First-principles data

rev-vdW-DF2 predicts that the reaction Ta(NH2)Cp(CO)* → Ta(NH2)(Cp)* + CO* on N-terminated ε-TaN(10-11) has a Ta-C bond length in the transition state (breaking bond) of 3.33 Å, a TS imaginary mode frequency with a frozen slab (absolute value) of 163 cm⁻¹, a net adsorbate charge at the transition state from Bader analysis of -0.59 e and a ZPE correction to Ea,fwd of -0.05 eV.